First-principles data

With r²SCAN, we obtain for the Cl-O pair (Cl on Mo's site and interstitial O) in Mo in Im-3m (108-site supercell, 2.71 Å apart, sharing no host neighbours, O beside 5 Mo) a change in the relaxation volume on pairing of -0.1 Å³, a largest displacement of a host atom of 0.36 Å, a Bader charge of Cl of -0.78 e, a shortest Cl-Mo distance of 2.46 Å, a displacement of Cl off the lattice site of 0.40 Å and a Bader charge of O of -1.24 e.

Calculations on the nearest metal to an H on metal at an O vacancy holding one H (charge -1; with two electrons trapped on metals) in amorphous In-Ga-Zn oxide (In:Ga:Zn = 5:1:3) with r²SCAN (remark: such values missed their lab check, which had only other elements; a learned potential made the glass; most sites may ionize in a larger cell; most sites are probably less stable than at charge +1) yield a size of the quadrupole coupling C_Q of ¹¹⁵In (mean over 5 sites where that is In) of 257 MHz, a size of the quadrupole coupling C_Q of ¹¹⁵In (lowest of 5 sites where that is In) of 141 MHz, a size of the quadrupole coupling C_Q of ¹¹⁵In (highest of 5 sites where that is In) of 336 MHz and a scatter (1σ) of the size of the quadrupole coupling C_Q of ¹¹⁵In (over 5 sites where that is In) of 71 MHz.

Calculations on As on Al's site in wurtzite AlN in P63mc (charge -1, 1 unpaired electron, no free-carrier scattering, 1e20 defects/cm³, averaged over directions) with HSE06 (partly with r2SCAN force constants) + T-matrix and Boltzmann transport (remark: the same calculation in r2SCAN missed its lab check on dopants that give free carriers; the defect's scattering is probably a little low; leaves out scattering by the defect's spin or reorientation; from a small supercell, whose images affect the defect strongly) yield a lattice thermal conductivity at 200 K of 143 W/(m K), a lattice thermal conductivity at 400 K of 85.5 W/(m K) and a lattice thermal conductivity at 600 K of 64.2 W/(m K).

With ωB97X-D3(BJ), we obtain for gaseous LaCl3(NMe3)⁻ (doublet, anion of: trichloro(trimethylamine)lanthanum) a highest Hirshfeld spin population on one Cl atom of 0.02 and a Hirshfeld spin population on the trimethylamine ligand of 0.13.